We ran SevenNet-0 (machine-learned potential) on orthorhombic La₄SiSbTe₂ in Imma and found that its formation energy is -1.28 eV/atom.

We ran MACE-MPA-0 (machine-learned potential) on tetragonal lutetium copper oxide (Lu₂CuO₄) in I4/mmm and found that its shear modulus (Hill average) is 54.80 GPa, its Young's modulus (Hill average) is 147.6 GPa, its elastic constant C11 is 305.4 GPa, its elastic constant C12 is 166.2 GPa, its elastic constant C13 is 58.27 GPa and its elastic constant C33 is 284.7 GPa.

When monoclinic La₆P₃As₂Bi in C2/m is calculated with PET-OMat-S (machine-learned potential), the bulk modulus is 62 GPa.

When tetragonal calcium copper silicide (CaCu₂Si₂) in I4/mmm (P = 16 GPa) is calculated with PBEsol, the lattice constant a is 3.824 Å, the lattice constant c is 9.562 Å, the density is 5.304 g/cm³, the mean distance to the nearest neighbour is 2.406 Å and the mean distance from the Ca site to its 16 nearest neighbours is 2.996 Å. In the lab, CaCu2Si2 (ThCr2Si2 type, I4/mmm) at ambient pressure shows a = 4.04, c = 10 Å.

We ran rev-vdW-DF2 on triclinic SbPSe₄ in P1̄ and found that its electron effective mass is 0.27 m_e.

We ran PBEsol on tetragonal Fe₅In intermetallic in P4/mmm and found that its lattice constant c is 8.860 Å and its mean distance from the In site to its 14 nearest neighbours is 2.823 Å.

We ran rev-vdW-DF2 on trigonal NbHf₂S₃Te₃ in P3m1 ((0001) in-plane biaxial strain of -2%) and found that its volume is 23.7 Å³/atom.

When 1T-niobium diselenide is calculated with GFN1-xTB (tight binding), the density of states within about 0.2 eV of the Fermi level is 1.214 states/eV per atom, the mean Fermi velocity is 2.042 10⁵ m/s, the shear modulus (Hill average) is 29.33 GPa, the Young's modulus (Hill average) is 77.39 GPa, the energy relative to the trigonal prismatic (2H) structure is -19.77 meV/atom and the Poisson's ratio (Hill average) is 0.319.